Simulation summary

Mg2Sc2Ti (I4/mmm, #139), +2.25% [001]/[110] shear strain by BLYP => theoretical E_gap 0.00 eV
MoNi3 (Pmmn, #59) by HSE06 hybrid DFT => theoretical E_gap 0.00 eV
Zn5Sc3 (Cmmm) by GGA-PBEsol => theoretical E_gap 0.00 eV
WAl5 (R32) by r2SCAN meta-GGA => theoretical E_gap 0.00 eV
MgAlInS2Te2 (C2, #5), in the unit cell of CdAlInS2Te2 by DFT-LDA => theoretical E_gap 1.24 eV
Ag3NO3Se (R3c, #161) by GGA-PBEsol => theoretical E_gap 0.58 eV
tetragonal strontium hafnate by r2SCAN0 => theoretical E_gap 6.79 eV; vs expt.: SrHfO3 (cubic perovskite, Pm-3m): band gap = 6.1 eV
ZrN2O6F2 (P-3m1, #164) by HSE06+D3 => theoretical E_gap 4.61 eV
Hf3Sn2 (P4/mbm, #127) by optB86b-vdW => theoretical E_gap 0.00 eV
Ca5Au4Pb (P4/mmm, #123) by HSE06 hybrid DFT => theoretical E_gap 0.00 eV
GaSc2N3 (Imm2, #44) by HSE06 hybrid DFT => theoretical E_gap 3.91 eV
Se2Cl (C2/m) by HSE06+D3(BJ) => theoretical E_gap 1.38 eV